Simulation summary

crystal	symmetry	system	theory	mean screening shift of P 2p3/2 [eV]
PH$_2$F$_3$	P1	element: P	r2SCAN	3.39